Computed values

[HISS] Al on Zr's site near the interface of amorphous ZrO2 on amorphous Al2O3, 2.7 Å into the amorphous ZrO2 from interface 1, at a site bonded to 8 O (remark: one site in one model; shallow levels aren't counted; includes a wider rearrangement of the stack): stable charge with the Fermi level at the VBM of amorphous ZrO2 = 1 e, stable charge with the Fermi level at the CBM of amorphous ZrO2 = -1 e